DFT results

| Formula | Space group | Case | Theory | Remark | Result |
|---|---|---|---|---|---|
| HfAgZn2 | Fm-3m | - | PET-OMat-S (machine-learned potential) | - | Hill shear modulus 38.00 GPa; E_VRH 101.8 GPa; C11 134.9 GPa; C12 90.59 GPa; C44 54.51 GPa; Poisson's ratio (Voigt–Reuss–Hill average) 0.339 |
| W2Co3Al3 | P4mm, #99 | - | EAM (force field) | doubtful: it relaxed to a cell whose proportions differ from the given one's by over 8% | Hill shear modulus 47.54 GPa; E_VRH 128.0 GPa; C11 197.5 GPa; C12 90.14 GPa; C13 124.5 GPa; C33 177.0 GPa |
| ordered Ca0.5Ba0.5TiO3 | P4mm, #99 | on the lattice of CaPbTi2O6 | PBEsol | - | Hill shear modulus 49.39 GPa; E_VRH 126.7 GPa; C11 313.4 GPa; C12 136.4 GPa; C13 95.00 GPa |
| Sc2Ti2BiSb | Cmcm | - | MACE-MPA-0 (machine-learned potential) | - | Hill shear modulus 40.08 GPa; E_VRH 102.3 GPa; maximum phonon frequency at Γ (simulation cell) 203.2 cm⁻¹; energy difference ΔE with respect to the I4mm ordered configuration 4.847 meV per atom; Poisson's ratio (Voigt–Reuss–Hill average) 0.276; longitudinal wave velocity of the polycrystalline aggregate 4.420 km/s |
| CrCo3 | Pmmm, #47 | - | MEAM (force field) | - | Hill shear modulus 65.99 GPa; E_VRH 178.3 GPa; Poisson's ratio (Voigt–Reuss–Hill average) 0.351; longitudinal wave velocity of the polycrystalline aggregate 5.809 km/s; transverse elastic wave velocity in the polycrystal 2.781 km/s; Debye temperature from elastic constants 417.0 K |
| Rb2Ga2As2O | C2/m, #12 | - | MACE-MPA-0 (machine-learned potential) | - | Hill shear modulus 17.24 GPa; E_VRH 42.97 GPa; Poisson's ratio (Voigt–Reuss–Hill average) 0.246; longitudinal wave velocity of the polycrystalline aggregate 3.384 km/s; transverse elastic wave velocity in the polycrystal 1.963 km/s; Debye temperature from elastic constants 221.1 K |
| Fe3Mn2Pt4Ni3 | P2/m | - | PET-OMat-S (machine-learned potential) | not the ground state | Hill shear modulus 73.41 GPa; E_VRH 186.4 GPa; Poisson's ratio (Voigt–Reuss–Hill average) 0.269; longitudinal wave velocity of the polycrystalline aggregate 4.251 km/s; transverse elastic wave velocity in the polycrystal 2.389 km/s; Debye temperature from elastic constants 334.3 K |
| Pd4CuNiIn6 | I4/mmm, #139 | - | SevenNet-0 (machine-learned potential) | - | Hill shear modulus 9.38 GPa; E_VRH 27.40 GPa; C11 138.5 GPa; C12 89.38 GPa; C13 114.0 GPa; C33 118.8 GPa |
| Na3TaSe4 | I-42m | - | MACE-MPA-0 (machine-learned potential) | - | Hill shear modulus 5.15 GPa; E_VRH 14.34 GPa; C11 28.83 GPa; C12 19.79 GPa; C13 19.44 GPa; C33 25.54 GPa |
| Pb2Sn2STe3 | P4/mmm | - | PET-OMAD-S (machine-learned potential) | - | Hill shear modulus 21.32 GPa; E_VRH 55.12 GPa; C11 72.71 GPa; C12 52.77 GPa; C13 7.05 GPa; C33 119.4 GPa |
| Cd4SnS2Se3 | R-3m, #166 | - | PET-OMat-S (machine-learned potential) | - | Hill shear modulus 26.19 GPa; E_VRH 68.54 GPa; C11 92.92 GPa; C12 41.85 GPa; C13 43.05 GPa; C33 94.61 GPa |
| InTaO4 | Cmcm | - | PBEsol | - | Hill shear modulus 35.03 GPa; E_VRH 90.27 GPa; Poisson's ratio (Voigt–Reuss–Hill average) 0.289; longitudinal wave velocity of the polycrystalline aggregate 4.184 km/s; transverse elastic wave velocity in the polycrystal 2.280 km/s |